r2SCAN meta-GGA gives an O atom (bonded to 2 In and 1 Ga; 2.88 Å from the defect) at an O vacancy holding one H (charge -1; as H on metal; the missing O was bonded to 3 In; nearest metals In at 1.4 Å, In at 2.1 Å, In at 2.3 Å, Zn at 2.9 Å and Zn at 3.3 Å) in amorphous indium gallium zinc oxide with an atomic ratio of In:Ga:Zn = 4:2:3 (remark: such values missed their lab check; a learned potential made the glass; it may ionize in a larger cell; metals trap two of the electrons, and in HSE06 such forms are almost never as stable as charge +1) a C_Q (e²qQ/h) of ¹⁷O of 3.29 MHz and an EFG asymmetry parameter η of 0.69.
RPBE//rev-vdW-DF2 gives SiH3(ads) on Ru(10-15) (remark: the same calculation in rev-vdW-DF2 missed its lab check; some starts fell apart, so it may be short-lived) an E_f (vs. SiH4(g), H2(g)) of -1.87 eV.